DFT results

At the TASK level, C_O + H near the interface of amorphous Al2O3 on amorphous InGa3Zn2O8 (5.9 Å into the amorphous InGa3Zn2O8 from interface 1) (remark: one site in one model; shallow levels aren't counted; the passivant doesn't stay bonded at the defect; includes a wider rearrangement of the stack; its depth differs with its charge) shows a stable defect charge at EF − EV = 0, with EV that of a-InGa3Zn2O8 of 7 e and a stable defect charge for the Fermi level at the bottom of the conduction band of amorphous InGa3Zn2O8 of 1 e.